* clean (110) facet of Mo, reaction C4H10N* + H2 → BuNH2 + H* at a full inhibitor layer of butylamine (bound by BuNH2 → C4H10N* + ½ H2; 5.9 per nm²), slab cell with a surface area of 1.54 nm²: r2SCAN+rVV10 (remark: this method missed its lab check on layers' densities and losses) adsorbed-product state energy with respect to the isolated reactants -0.33 eV, reaction energy to the fully separated products, referenced to the separated reactants 0.85 eV, product desorption energy 1.18 eV